DFT results

[TASK] V_Ga near the interface of Al2O3 with the As-terminated (001) face of In0.5Ga0.5As, 5.4 Å deep in In0.5Ga0.5As, measured from interface 1 (upper As-terminated (001) face of In0.5Ga0.5As against Al2O3), 4 As neighbours (remark: one site in one model; a metastable level in HSE06; the defect moves or rebonds away from this site; not converged with the cell's size; the same calculation in HSE06 missed its lab check): (+1/0) charge transition level above the VBM of In0.5Ga0.5As = 0.80 eV, (0/-1) charge transition level above the VBM of In0.5Ga0.5As = 0.23 eV